Calculated properties

PBE predicts that NiAgCu₂In₂ in P6̄m2 (at 4.5 gigapascals) has a computed band gap of 0.0 eV.

PBE+D3 gives SnP in P3̄m1 a N(E) within ~0.2 eV of E_F of 0.211 states/eV per atom and an average electron speed at the Fermi level of 4.884 10⁵ m/s.

WC predicts that PbZrO₃ in Amm2 (remark: doubtful: it includes the strain energy of another functional's geometry) has an E − E(Pm3̄m) of -42.75 meV/atom.

MS2 gives ZrTa₂N₃ in I4/mmm a N(E) within ~0.2 eV of E_F of 0.391 states/eV per atom.

SCAN predicts that PtCo₂Ni in P4/mmm (remark: doubtful: it includes the strain energy of another functional's geometry) has a formation energy per atom of -0.2 eV per atom.

rev-vdW-DF2 predicts that Sn2Pb4C3Ge3 in P3m1 has a N(E) within ~0.4 eV of E_F of 0.327 states/eV per atom.

r²SCAN+rVV10 predicts that ScPbSbBr₂ in P6̄m2 has a V/N of 44 Å3/atom.

LDA gives ordered Ta₀.₅Nb₀.₅P in Imm2 (+1.5% [010] uniaxial strain) a V/N of 15 Å3/atom.